According to AM05, Sc2Al2GeO8 (C2/m) (remark: doubtful: it includes the strain energy of another functional's geometry) has an energy of mixing from Al4GeO8 and Sc4GeO8 in the C2/m structure of 58.52 meV/atom.